DFT-HSE06 run on oxygen vacancy near the a-Al2O3/a-In3GaZn2O8 interface, 3.3 Å into the amorphous Al2O3 from interface 1, at a site bonded to 4 Al, Fermi level at the VBM of amorphous In3GaZn2O8, against O2 molecules (remark: one site in one model; not checked against measurements) finished: E_f (q = 0) = 6.80 eV
CCSD(T)//ωB97X-D3(BJ) run on process WCl(OH)(g) + e⁻ → W(OH)(g) + Cl⁺(g) + 2e⁻ (remark: not checked against measurements; a ground state's spin is unsure) finished: Eth (thermochemical, 0 K) = 17.67 eV
r2SCAN ΔSCF on r2SCAN+rVV10 geometries run on clean Si(100)-p(2×2) surface with asymmetric dimers, C atom (bonded to 3 H and C) of intact adsorbed Pt(MeCp)Me3, coverage 0.85 per nm² (remark: its lab check passed, but had no case like this; partly dissociated, with a bond stretched by over 18%; at best metastable, as a reacted form is lower) finished: EB(C 1s) (adsorbate-free surface E_vac = 0, calibrated to one experimental line) = 290.16 eV
r2SCAN+rVV10//rev-vdW-DF2 run on *AlF2I → *AlF2 + *I on Al3Ta(110) (Al-terminated) (remark: the same calculation in rev-vdW-DF2 missed its lab check) finished: activation energy from the adsorbed reactant = 0.66 eV, transition-state energy referenced to the vapor-phase reactant = -2.13 eV
DFT-PBEsol run on scandium-doped TiO2 anatase (2 Sc in place of titanium and 1 vacant oxygen site in 12 formula units), lowest arrangement found, stress-free, space group P1, the ideal anatase cell's axes a ≤ b (remark: not checked against measurements) finished: lattice parameter along the a axis = 3.761 Å, lattice parameter b = 3.869 Å, c-axis lattice constant = 9.812 Å, volume per f.u. = 35.68 Å³, maximum deviation of the cell angles from 90° = 1.0 deg
DFT-PBEsol run on face-centered cubic Au, migration of the Ag_Au–V_Au pair, path: the lowest for long-range travel (remark: a rival form or path lies close; this method missed its lab check) finished: lowest principal value of the elastic dipole difference, saddle point minus orientation-averaged ground state (positive = expansive) = 0.7 eV, ΔP2 (ΔP1 ≤ ΔP2 ≤ ΔP3), principal values of the saddle-point elastic dipole minus the orientation-averaged ground-state dipole, positive = expansive = 2.1 eV, max. principal value of the migration dipole tensor, transition state minus orientational average of the ground state (> 0 for expansion) = 6.7 eV
ωB97X-D3(BJ) run on the transition state of the gas-phase reaction SiCl3(CH2CH2CH3) + cyclo[NHSiH2NHSiH2] → SiCl2(CH2CH2CH3)(cyclo[NSiH2NHSiH2]) + HCl, singlet path; second reactant: a molecular model of a silazane ring of two Si; surface modeled: silicon nitride finished: distance between the H and Cl atoms of the bond being made = 1.86 Å, Mayer bond order (MBO) of the H–Cl bond being formed = 0.31
scalar-relativistic r2SCAN run on S–Sn pair (neutral atoms, isolated), lowest electronic state found, the interaction energy over the bare nuclei's repulsion (remark: not checked against measurements) finished: screening function of the repulsive pair potential at 0.6 Å = 0.0451, screening function of the repulsive pair potential at 0.7 Å = 0.0316, screening function of the repulsive pair potential at 0.8 Å = 0.0217, screening function of the repulsive pair potential at 0.9 Å = 0.0152, screening function of the repulsive pair potential at 1 Å = 0.0108, screening function of the repulsive pair potential at 1.1 Å = 0.00784
rev-vdW-DF2 run on an adlayer of SiCl on Mo(110), 1.12 nm² cell (remark: lies above a mixture of thinner and denser layers in rev-vdW-DF2) finished: eΦ at an adsorbate coverage of 11.6 per nm² = 4.95 eV, mean atoms-in-molecules (Bader) net charge per adsorbate at 11.6 per square nanometre = -0.13 e
ωB97M-V//ωB97X-D3(BJ) run on gas-phase dissociation La(vinyl)Cl2⁺ (rearranged) → LaCl2 + C2H3⁺ (remark: not checked against measurements) finished: dissociation energy D_0 = 3.70 eV
r2SCAN+rVV10//rev-vdW-DF2 run on CH3C(O)CHCHC(CC)CC adsorbed on Ru(10-11) (remark: the same calculation in rev-vdW-DF2 missed its lab check) finished: energy of formation from CH4(g), H2O(g) and H2(g) = 9.77 eV
detailed balance with unit sticking on optB88-vdW//rev-vdW-DF2 run on tmeda adsorbed on Co/Si-terminated CoSi(100), tmeda: tetramethylethylenediamine (remark: the same calculation in rev-vdW-DF2 missed its lab check on binding energies) finished: lg(k_des/s⁻¹) at T = 200 °C = -1.5, lg(k_des/s⁻¹) at T = 300 °C = 2.1, lg(k_des/s⁻¹) at T = 400 °C = 4.7